Simulation summary

* monoclinic NaAuHfO3 (C2/m, No. 12): r2SCAN ρ 8.95 g cm⁻³, energy above the convex hull of competing phases 55 meV per atom, cohesive energy 5.59 eV per atom
* orthorhombic Li3LaAs2 (Pbcn, No. 60): r2SCAN mean atomic volume 20.1 Å³/atom
* rhombohedral ScNb3Fe8 (R3m, No. 160): r2SCAN shear modulus 93 GPa, Young's modulus (Y) 232 GPa
* tetragonal Sc2SbTe3 (P4mm, No. 99): r2SCAN+rVV10 magnetization M 0.00 μB per atom